Computed values

DFT (r2SCAN) predicts that orthorhombic GaRhTi2 [Cmmm] has an interband contribution to ε_2 at 3 eV of 15 and an interband contribution to ε_2 at 5 eV of 10.